DFT results

[transition-state theory on ωB97M-V//r²SCAN+rVV10] amorphous Si₃N₄ surface with 4.3 NH₂ nm⁻² and 4.3 NH nm⁻², reaction [C8H17O3P]H* + Hf(NMe2)4 → [C8H17O3P]Hf(NMe2)3* + HNMe2 (Hf(NMe2)4 = tetrakis(dimethylamido)hafnium) at a full inhibitor layer of octylphosphonic acid (bound by OctPO3H2 + NH2* → PC8H18O3* + NH3; 4.3 per nm²), less one molecule per cell,, 10 Pa gas pressure, 1.16 nm² cell (remark: not checked against measurements; from a constrained structure, not a true saddle; its edge-sharing tetrahedra may be unusually reactive; one patch of a glass that a learned potential made; the reference layer relaxed to a lower form; the slab has a lower form; with estimated vibrations): log10 of the net rate per site in s⁻¹ at 150 °C, ignoring competing reactions = -10.2, log10 of the net rate per site in s⁻¹ at 250 °C, ignoring competing reactions = -9.6, log10 of the net rate per site in s⁻¹ at 350 °C, ignoring competing reactions = -9.1